Computed values

1. LuZr3 in Pmm2: PBEsol transverse wave speed cT in a polycrystalline solid 2.398 km/s, Debye temperature from elastic constants 277.8 K